DFT results

| Formula | Symmetry | Case | Method | Result |
|---|---|---|---|---|
| Sr₄SeS₃ | #12 | 300 K | r²SCAN+rVV10 | lattice thermal conductivity κL 7.5 W m-1 K-1; isotopically pure κph 7.5 W m-1 K-1; phonon thermal conductivity κph in grains of size 100 nm 4.6 W m-1 K-1; thermal diffusivity α (lattice only) 5.3 mm²/s; CV/V 1.41 MJ/(m³ K); anharmonic phonon line width in % of frequency (heat-capacity-weighted average) 1.0 |
| MgMn2O4 | Imma | at 600 K | r²SCAN+U | κL along a 9.6 W m-1 K-1; κL,b 7.3 W m-1 K-1; κL along c 7.5 W m-1 K-1 |